{"formula": "Bi2MgZrO6", "sg": "R3", "xc": "HSE06 hybrid DFT", "calculated minimum vertical gap between the valence and conduction bands [eV]": 4.34, "bandgap calculated with spin–orbit coupling (SOC) [eV]": 3.81, "calculated min. direct gap (incl. SOC) [eV]": 3.87}
{"formula": "Sc(IO₃)₃ (scandium(III) iodate)", "sg": "R-3", "xc": "r²SCAN+rVV10", "Sc 3d orbital occupancy per atom": 1.1, "barycentre of the filled part of the Sc 3d band referenced to the valence band edge Ev [eV]": -2.82, "I 5p orbital occupancy per atom": 2.2, "barycentre of the filled part of the I 5p band referenced to the valence band edge Ev [eV]": -4.82, "O 2p orbital occupancy per atom": 4.9, "barycentre of the filled part of the O 2p band referenced to the valence band edge Ev [eV]": -2.04}
{"formula": "K₂SrHgF₈", "sg": "P2/m", "xc": "r2SCAN meta-GGA", "electron effective mass along [010] [m0]": 11, "electron effective mass in a direction tilted 15 degrees from the c axis [m0]": 11, "electron effective mass at 15° from the normal to the bc plane [m0]": 35}
{"formula": "Bi4Po3S3", "sg": "R3m", "xc": "r²SCAN+rVV10", "Bi 6s orbital occupancy per atom": 2.0, "barycentre of the filled part of the Bi 6s band referenced to the valence band edge Ev [eV]": -10.55, "Bi 6p orbital occupancy per atom": 2.5, "Po 6p orbital occupancy per atom": 4.2, "barycentre of the filled part of the Po 6p band referenced to the valence band edge Ev [eV]": -2.10, "S 3p orbital occupancy per atom": 4.7}
{"formula": "Ta₂VB₆", "sg": "P6/mmm", "xc": "r2SCAN meta-GGA", "smallest boron–boron separation d_min [Å]": 1.74, "distance between the nearest vanadium and boron atoms [Å]": 2.39, "distance between the nearest tantalum and boron atoms [Å]": 2.41}
{"formula": "AgPd₂(PO₄)₂", "sg": "Fddd", "xc": "r2SCAN meta-GGA", "saturation magnetic polarisation Js [T]": 0.076, "spin polarization ratio at the Fermi level [%]": -100}
{"formula": "ivsite (Na₃(HSO₄)(SO₄))", "xc": "r2SCAN meta-GGA", "electron effective mass [m0]": 0.57}
{"formula": "LaRh₂GaSi", "sg": "I4mm", "xc": "r2SCAN meta-GGA", "C_abs/V of a small sphere in water (400–700 nm) [μm²/μm³]": 18, "C_abs/V of a small sphere in water (700–1350 nm) [μm²/μm³]": 7.0}